WYB4 [No. 55]
functional: Meep, on r²SCAN with the gap of HSE06
wire-grid extinction ratio at 365 nm: 35.4 dB
wire-grid transmittance at 365 nm: 64 %

Cu2GaSn [Fm-3m]
functional: Meep, on r²SCAN
wire-grid extinction ratio at 365 nm: 22.6 dB
wire-grid transmittance at 365 nm: 74 %

Ga9Ru3Dy2 [No. 63]
functional: Meep, on r²SCAN
wire-grid extinction ratio at 365 nm: 39.4 dB
wire-grid transmittance at 365 nm: 63 %

CsV3O12Se2 [No. 173]
functional: Meep, on r²SCAN+U with the gap of HSE06
wire-grid extinction ratio at 365 nm: 0.1 dB
wire-grid transmittance at 365 nm: 96 %

AlFe4Si3 [No. 123]
functional: Meep, on r²SCAN
wire-grid extinction ratio at 365 nm: 26.1 dB
wire-grid transmittance at 365 nm: 65 %

Zr2PSe2 [R-3m]
functional: Meep, on r²SCAN+rVV10
wire-grid extinction ratio at 365 nm: 26.9 dB
wire-grid transmittance at 365 nm: 66 %

VSr2Cl6 [No. 14]
functional: Meep, on r²SCAN with the gap of HSE06
wire-grid extinction ratio at 365 nm: 0.0 dB
wire-grid transmittance at 365 nm: 96 %

half-Heusler NiTiSb, gap: HSE06, wavelength: 365, period: 100, width: 30, height: 150
functional: Meep, on PBEsol
wire-grid extinction ratio at 365 nm: 36.8 dB
wire-grid transmittance at 365 nm: 63 %

Ta3HfC2 [No. 164]
functional: Meep, on r²SCAN
wire-grid extinction ratio at 365 nm: 33.0 dB
wire-grid transmittance at 365 nm: 64 %

RuTiBiO6 [No. 149]
functional: Meep, on r²SCAN with the gap of HSE06
wire-grid extinction ratio at 365 nm: 12.5 dB
wire-grid transmittance at 365 nm: 77 %

CoMnGe [No. 186]
functional: Meep, on r²SCAN
wire-grid extinction ratio at 365 nm: 26.9 dB
wire-grid transmittance at 365 nm: 65 %

PtRuTb2 [No. 123]
functional: Meep, on r²SCAN
wire-grid extinction ratio at 365 nm: 24.9 dB
wire-grid transmittance at 365 nm: 65 %

TaTiCrO6 [No. 102]
functional: Meep, on r²SCAN with the gap of HSE06
wire-grid extinction ratio at 365 nm: 0.3 dB
wire-grid transmittance at 365 nm: 96 %

Ni2SmSb2 [No. 129]
functional: Meep, on r²SCAN
wire-grid extinction ratio at 365 nm: 24.9 dB
wire-grid transmittance at 365 nm: 65 %

tetragonal Mn2Sb
functional: Meep, on r²SCAN
wire-grid extinction ratio at 365 nm: 27.6 dB
wire-grid transmittance at 365 nm: 66 %

V6O13 [No. 12]
functional: Meep, on r²SCAN
wire-grid extinction ratio at 365 nm: 9.7 dB
wire-grid transmittance at 365 nm: 80 %

FeCo6Al5 [Cmmm]
functional: Meep, on r²SCAN
wire-grid extinction ratio at 365 nm: 20.3 dB
wire-grid transmittance at 365 nm: 64 %

Ga3ZnY4 [No. 25]
functional: Meep, on r²SCAN
wire-grid extinction ratio at 365 nm: 18.6 dB
wire-grid transmittance at 365 nm: 65 %

V5Sn3Li4O16 [No. 1]
functional: Meep, on r²SCAN with the gap of HSE06
wire-grid extinction ratio at 365 nm: 0.6 dB
wire-grid transmittance at 365 nm: 94 %

Y4GeS3 [No. 65]
functional: Meep, on r²SCAN
wire-grid extinction ratio at 365 nm: 14.5 dB
wire-grid transmittance at 365 nm: 66 %

MnP-type MoAs [No. 62]
functional: Meep, on r²SCAN
wire-grid extinction ratio at 365 nm: 38.1 dB
wire-grid transmittance at 365 nm: 63 %

Sr3WN3 [P63/m]
functional: Meep, on r²SCAN
wire-grid extinction ratio at 365 nm: 10.1 dB
wire-grid transmittance at 365 nm: 72 %

GaPd2Te [No. 59]
functional: Meep, on r²SCAN+rVV10
wire-grid extinction ratio at 365 nm: 23.6 dB
wire-grid transmittance at 365 nm: 65 %

HfZrTi10 [P-6m2]
functional: Meep, on r²SCAN
wire-grid extinction ratio at 365 nm: 32.1 dB
wire-grid transmittance at 365 nm: 67 %